| Formula | Symmetry | Method | Magnetization M [μB/atom] |
|---|---|---|---|
| tetragonal PdRaH3 | I4/mcm | r2SCAN meta-GGA | 0.0 |